First-principles data

GGA-PBEsol run on Ni2V2O7 in C2/m, no. 12, S_O center (2-fold site), 1 in every 21 substituted finished: total magnetization of the cell = 12 Bohr magnetons, maximum spin magnetic moment on a single atom = 1.516 Bohr magnetons
r²SCAN run on Y6Pd4MgGa in I4/mmm, no. 139 finished: mass density = 6.448 g cm⁻³, average nearest-neighbor distance = 3.014 Å, lattice parameter a = 4.988 Å, lattice constant c = 21.80 Å, average distance d_avg from Mg to the 14 nearest atoms = 3.346 Å, average distance d_avg from Ga to the 14 nearest atoms = 3.371 Å
GGA-PBEsol run on Ca3Mg2Ga4 in C2/m, no. 12, V_Ca^0 center (11-fold site), 27-atom host supercell finished: avg. 1NN radial relaxation around the defect (+ outward, − inward) = -0.339 Å, largest atomic shift in the host crystal = 1.404 Å
MACE-MPA-0 (machine-learned potential) run on C15 YbCo2, Al_Co center, 1 in every 16 substituted finished: substitution energy E_sub = -0.94 eV
r²SCAN run on Zr5Ti5Ge6 in Amm2 finished: lattice parameter a = 5.361 Å, b-axis lattice constant = 13.46 Å, lattice constant c = 7.890 Å
r2SCAN+SOC run on Zn2Ga3Al6 in R-3m, no. 166, V_Al^0 center (next to 9 Al and 3 Zn), 44-atom host supercell, chemical potentials taken from the elemental phases finished: defect formation enthalpy ΔHf = 0.70 eV
MS1 run on Zr2N in I41/amd, no. 141, As_N center, 1 in every 10 substituted (remark: doubtful: it includes the strain energy of another functional's geometry) finished: substitution energy E_sub = 3.65 eV
r2SCAN+SOC run on Ba3ZnN2O(110) surface in P4/mmm, no. 123, 5.7 Å thick film finished: ionization potential = 2.14 eV
HSE run on ordered Si0.5Ge0.5 in R3, no. 146, V_Ge^0 center (site 3 of 4), silicon-rich, 48 atoms/cell (remark: doubtful: it includes the strain energy of another functional's geometry) finished: defect formation enthalpy ΔHf = 3.45 eV
GGA-PBEsol run on GeSi5(10-11) surface in R32, no. 155, 11.1 Å film with H-terminated surfaces finished: ionization potential = 4.63 eV
HSE run on BaCdOS, (11-20)-oriented film, about 8 Å thick, orientation given in the ordered crystal's axes, with lead in place of the outermost barium finished: ionization potential = 6.13 eV
PET-OMAD-S (machine-learned potential) run on GaAl2B3N6 in Pm, no. 6, B_Al^0 center (site 1 of 2), 24-atom host supercell, chemical potentials taken from the elemental phases finished: defect formation enthalpy ΔHf = 0.75 eV
WC run on Fe4Zn3 in I4/mmm, (001) surface, 10.0 Å film finished: magnetization M = 1.09 Bohr magnetons per atom
r²SCAN run on ordered Sn0.3125Ge0.4375Si0.25 in P3m1, no. 156, Sb_Sn center (next to 3 Si and 1 Sn), 1 in every 15 substituted finished: substitution energy E_sub = 0.75 eV
HSE06+D3(BJ) run on ordered W0.5Mo0.5AsBr in P3m1, no. 156, V_As^0 center (next to 3 W), 24-atom host supercell, chemical potentials taken from the elemental phases (remark: doubtful: it includes the strain energy of another functional's geometry) finished: defect formation enthalpy ΔHf = 3.59 eV
r²SCAN run on HfW2MoSi8 in Fmmm, As substituting for Si (next to 1 Mo, 5 Si and 4 W), 1 in 16 finished: lattice parameter a = 6.510 Å, b-axis lattice constant = 6.489 Å, lattice constant c = 15.99 Å, doped-site bond distance d_avg, averaged over the 10 nearest neighbours = 2.684 Å, change in cell volume per atom = 0.793 %
DFT-LDA run on zinc-blende CdSe in F-43m, (110) surface, 6.5 Å film finished: electron affinity = 4.25 eV; vs observed: CdSe (hexagonal, P63mc): electron affinity 4.95 eV
r2SCAN+D3(BJ) run on W2MoSe4Te2 in Cm (remark: doubtful) finished: electron effective mass m* = 0.59 m0
r²SCAN run on ordered Ga0.25Al0.75Sb0.25P0.25As0.5 in Amm2, no. 38 finished: longitudinal wave velocity of the polycrystalline aggregate = 5.718 km s⁻¹, isotropic aggregate VS = 3.302 km s⁻¹, Debye temperature from elastic constants = 379.8 K
GGA-PBEsol run on Rb3As2 in C2/c, no. 15 finished: electronic density of states near the Fermi level (within about 0.4 eV) = 0.821 states/eV per atom
HSE run on ordered LiIn2BiSe0.5S1.5 in C2, no. 5 (remark: doubtful) finished: electronic density of states near the Fermi level (within about 0.4 eV) = 0.075 states/eV per atom
r2SCAN+rVV10 run on CrAs2(110) surface in Cmc21, no. 36, 8.8 Å thick film finished: surface energy γ = 0.87 J m⁻²
r²SCAN run on Sc2SbS in Pnma, (001) surface, 6.5 Å film finished: workfunction = 2.21 eV
r²SCAN run on Ga4NP2As in Cm, no. 8, Se_P center (site 2 of 2), 1 in every 8 substituted finished: substitution energy E_sub = 0.23 eV
GGA-PBEsol run on PaO2 in Fm-3m, no. 225 finished: electronic density of states near the Fermi level (within about 0.2 eV) = 0.926 states/eV per atom, mean Fermi velocity ⟨vF⟩ = 1.960 10⁵ m/s
GGA-PBEsol run on MgMnCu2S4(100) surface in I-42m, no. 121, 10.6 Å thick film finished: electronic density of states near the Fermi level (within about 0.2 eV) = 0.286 states/eV per atom, spin polarization P close to the Fermi level = 99.25 %, maximum spin magnetic moment on a single atom = 3.520 Bohr magnetons
HSE run on Mg4La5Al in P4/mmm finished: electronic density of states near the Fermi level (within about 0.4 eV) = 0.803 states/eV per atom
HSEsol run on ScZr3Co8 in R3m, Lu substituting for Sc, 1 in 4 finished: electronic density of states near the Fermi level (within about 0.4 eV) = 0.757 states/eV per atom
AM05 run on Ti3Ru2Sn3 in P-62m, no. 189 (remark: doubtful: it includes the strain energy of another functional's geometry) finished: E_f = -0.42 eV atom⁻¹
optB88-vdW run on CdHg2S3 in I-4m2, (100) surface, 4.1 Å film (remark: doubtful: it includes the strain energy of another functional's geometry) finished: surface energy γ = 0.38 J m⁻²
r2SCAN+rVV10 run on Pb2SnSTe2 in P3m1, no. 156, Br_Te center (next to 6 Pb), 1 in every 8 substituted (remark: doubtful) finished: total magnetization of the cell = 0.000 Bohr magnetons, maximum spin magnetic moment on a single atom = 0.000 Bohr magnetons
r²SCAN run on trirutile MgBi2O6, Zn_Bi center, 1 in every 8 substituted finished: total magnetization of the cell = 2.999 Bohr magnetons, maximum spin magnetic moment on a single atom = 0.426 Bohr magnetons